Simulation summary

Q: What does TASK give for substitutional carbon on the silicon site in the vicinity of the polar-face 4H-SiC/SiO₂ interface (distance from interface 2 1.4 Å, within 4H-SiC, (000-1) C-face in contact with SiO₂) (remark: one site in one model; one charge is only metastable; the same calculation in HSE06 missed its lab check)?
A: The (+1/0) charge transition level above the VBM of 4H-SiC is -0.32 eV and the (0/-1) charge transition level above the VBM of 4H-SiC is 3.20 eV.